oxygen vacancy in amorphous In–Ga–Zn–O (In:Ga:Zn = 2:1:1), sample #2, 171 atoms by HSE06 + transition-state theory with r²SCAN prefactors (remark: a learned potential made the glass; not checked against measurements; corrected for the glass's own relaxation) → activation energy of the defect's diffusivity at charge +2, 100 to 400 °C 1.21 eV, log10 of the diffusion prefactor in cm²/s (charge +2, 100 to 400 °C) -0.9
interstitial H in amorphous In-W-O with an In/W atomic ratio of 5/1, sample #1, 165 atoms by HSE06 + transition-state theory with r²SCAN prefactors (remark: a learned potential made the glass; the activation energy is too high, to judge by measurements on In-Ga-Zn oxides) → activation energy of the defect's diffusivity at charge +1, 100 to 400 °C 1.31 eV, log10 of the diffusion prefactor in cm²/s (charge +1, 100 to 400 °C) -1.3
interstitial H in amorphous In-Mg-O with an In/Mg atomic ratio of 5/1, mean of the samples by DD-PBE0 + transition-state theory with r²SCAN prefactors (remark: a learned potential made the glass; the activation energy is too high, to judge by measurements on In-Ga-Zn oxides) → activation energy of the defect's diffusivity at charge +1, 100 to 400 °C 1.23 eV
H interstitial in amorphous In-Ga-Sn-Zn-O with atomic ratio In:Ga:Sn:Zn = 2:1:1:2, sample #1, 145 atoms by DD-PBE0 + transition-state theory with r²SCAN prefactors (remark: a learned potential made the glass; the activation energy is too high, to judge by measurements on In-Ga-Zn oxides) → activation energy of the defect's diffusivity at charge +1, 100 to 400 °C 1.36 eV, log10 of the diffusion prefactor in cm²/s (charge +1, 100 to 400 °C) -1.2